{"compound": "rhombohedral MoLiSe2", "space_group": "R-3m, rhombohedral", "method": "LAK", "density of states within about 0.2 eV of the Fermi level [states/eV per atom]": 0.752, "mean Fermi velocity [10⁵ m/s]": 3.177}
{"compound": "trigonal PtTiSe4", "space_group": "P-3m1, trigonal", "system": "using the CrPtSe4 cell parameters", "method": "r2SCAN+rVV10", "density of states within about 0.2 eV of the Fermi level [states/eV per atom]": 0.279}
{"compound": "PtPdSi2", "space_group": "P21/m", "system": "-1.5% uniaxial strain along [100]", "method": "PBE", "density of states within about 0.2 eV of the Fermi level [states/eV per atom]": 0.234}
{"compound": "monoclinic Ni3IrSi4", "space_group": "Pm, monoclinic", "system": "+1.5% isotropic strain within the (010) plane", "method": "PBEsol", "density of states within about 0.2 eV of the Fermi level [states/eV per atom]": 0.270, "energy relative to the unstrained cell [meV/atom]": 1.967, "mean in-plane stress, positive in tension [GPa]": 1.743}
{"compound": "CuAl2-type NiTa2", "method": "r²SCAN", "density of states within about 0.2 eV of the Fermi level [states/eV per atom]": 0.891}
{"compound": "orthorhombic AlZrB4", "space_group": "Pmmm, orthorhombic", "method": "PBEsol", "density of states within about 0.2 eV of the Fermi level [states/eV per atom]": 0.155}
{"compound": "trigonal TaMoS3Se", "space_group": "P3m1, trigonal", "method": "PBEsol", "density of states within about 0.2 eV of the Fermi level [states/eV per atom]": 0.405}
{"compound": "ZrMoCN", "space_group": "P3m1", "method": "vdW-DF2", "density of states within about 0.2 eV of the Fermi level [states/eV per atom]": 0.376, "mean Fermi velocity [10⁵ m/s]": 3.663}
{"compound": "CoCuGe2", "space_group": "Pmn21", "system": "-1% biaxial strain in the (100) plane", "method": "r²SCAN", "density of states within about 0.2 eV of the Fermi level [states/eV per atom]": 0.361}
{"compound": "orthorhombic SnBa", "space_group": "Cmcm, orthorhombic", "method": "LDA", "density of states within about 0.2 eV of the Fermi level [states/eV per atom]": 0.395}
{"compound": "SnSSe", "space_group": "P63mc", "method": "rev-vdW-DF2", "density of states within about 0.2 eV of the Fermi level [states/eV per atom]": 0.434}
{"compound": "body-centered tetragonal Ga", "method": "PBEsol", "density of states within about 0.2 eV of the Fermi level [states/eV per atom]": 0.379, "mean Fermi velocity [10⁵ m/s]": 16.44}
{"compound": "cubic AsTe", "space_group": "Fm-3m, cubic", "system": "+1% (001) biaxial strain, out-of-plane dimension fixed", "method": "PBE", "density of states within about 0.2 eV of the Fermi level [states/eV per atom]": 0.534, "mean Fermi velocity [10⁵ m/s]": 14.82}
{"compound": "trigonal CuAl2", "space_group": "P-3m1, trigonal", "method": "RPBE", "density of states within about 0.2 eV of the Fermi level [states/eV per atom]": 0.270, "mean Fermi velocity [10⁵ m/s]": 9.360}
{"compound": "tetragonal Co2RhNb", "space_group": "P4/mmm, tetragonal", "method": "PBEsol", "density of states within about 0.2 eV of the Fermi level [states/eV per atom]": 0.863, "mean Fermi velocity [10⁵ m/s]": 3.145, "Drude plasma energy (mean over directions) [eV]": 4.847, "Drude plasma energy (in the basal plane) [eV]": 4.780, "Drude plasma energy (along c) [eV]": 4.979, "resistivity times mean free path, ρλ (mean over directions) [10⁻¹⁶ Ω m²]": 9.030}
{"compound": "cubic CuNi2W", "space_group": "Fm-3m, cubic", "method": "PBE", "density of states within about 0.2 eV of the Fermi level [states/eV per atom]": 0.901, "mean Fermi velocity [10⁵ m/s]": 2.409}